Calculated properties

According to PBEsol, Zr2Ti2CrN5 (space group Cm) (spins parallel) has a unit cell dimension a of 5.334 Å, a b of 3.079 Å, a cell length c of 12.42 Å, a ρ of 6.581 g/cm3 and an average nearest-neighbor distance of 2.141 Å.
According to HSE06, tetragonal InN (space group P42/mnm, tetragonal) (under biaxial strain of -0.5% in the (001) plane) has a unit cell dimension a of 6.024 Å, a cell length c of 3.552 Å, a ρ of 6.640 g/cm3, an average nearest-neighbor distance of 2.125 Å, a shortest In–X distance (X in the first shell) of 2.125 Å and a maximum distance from In to its first-shell neighbors of 2.186 Å. As measured, unstrained InN (hexagonal, P63mc) has a density of 6.88 g/cm³ (298 K).
According to r2SCAN, Zn2HgTe3 (space group P1) (-2.4% uniaxial strain along [001]) has a unit cell dimension a of 4.388 Å, a b of 7.784 Å, a cell length c of 10.53 Å, a ρ of 7.152 g/cm3, an average nearest-neighbor distance of 2.666 Å and a shortest Hg–X distance (X in the first shell) of 2.733 Å.
At the PBEsol level, tetragonal Ba2SnGeO6 (space group P4/mmm, tetragonal) shows a unit cell dimension a of 4.038 Å, a cell length c of 8.009 Å, a ρ of 7.147 g/cm3 and an average nearest-neighbor distance of 2.131 Å.
According to r2SCAN, rhombohedral In6AlP3As4 (space group R3m, rhombohedral) (at a pressure of 3 GPa) has a unit cell dimension a of 3.849 Å, a cell length c of 67.34 Å, a ρ of 6.391 g/cm3, an average nearest-neighbor distance of 2.715 Å, a shortest As–X distance (X in the first shell) of 2.772 Å and a maximum distance from As to its first-shell neighbors of 2.812 Å.
At the r2SCAN level, MgV2O4 (space group I41/amd) (at 10 GPa) shows a unit cell dimension a of 5.762 Å, a cell length c of 8.452 Å, a ρ of 4.501 g/cm3, an average nearest-neighbor distance of 1.929 Å, a shortest O–X distance (X in the first shell) of 1.908 Å and a maximum distance from O to its first-shell neighbors of 2.022 Å. In experiments on MgV2O4 (magnesiocoulsonite, Fd-3m) at ambient pressure, the density is 4.31 g/cm³.
At the PBEsol level, cubic NbMn2Ga (space group Fm-3m, cubic) (ferromagnetic order) shows a unit cell dimension a of 5.914 Å, a ρ of 8.750 g/cm3 and an average nearest-neighbor distance of 2.561 Å.
At the PBEsol level, TiMnCoPt (space group Pmmm) shows a unit cell dimension a of 3.585 Å, a b of 3.778 Å, a cell length c of 3.848 Å, a ρ of 11.37 g/cm3 and an average nearest-neighbor distance of 2.604 Å.